Calculated properties

PET-OMAD-S (machine-learned potential) predicts that Sn2GeC (space group I212121) ((001) in-plane biaxial strain of +3.6%, no out-of-plane cell relaxation) has a strain energy Es of 27.57 meV per atom and an average of the two in-plane principal stresses (tension taken as positive) of 5.401 GPa.

PET-OMAD-S (machine-learned potential) predicts that Sc2GeSiO7 (space group Cm) ((010) biaxial strain, ε = +2.4%) has a strain energy Es of 9.379 meV per atom and an average of the two in-plane principal stresses (tension taken as positive) of 5.324 GPa.